DFT results

[DFT (LDA)] InVP2Br2 in P-6m2, -3% axial strain in the [1-100] direction: density of states within about 0.2 eV of the Fermi level = 0.533 states/eV per atom, energy relative to the unstrained cell = 3.510 meV/atom, uniaxial stress, positive in tension = -1.669 GPa
[rev-vdW-DF2] NbMoSSe3 in P3m1, biaxial ε_∥ = +1%, (0001) plane: density of states within about 0.2 eV of the Fermi level = 0.472 states/eV per atom, energy relative to the unstrained cell = 2.455 meV/atom, mean in-plane stress, positive in tension = 2.024 GPa
[DFT-PBE] Ga2AlPAs2 in Imm2, +0.5% biaxial strain in the (001) plane: mean electron mass = 0.07 m_e
[PBE0] ordered Ba0.5Sr0.25Ca0.25TiO3 in I4/mmm, biaxial ε_∥ = -2%, (110) plane: computed smallest direct gap = 4.250 eV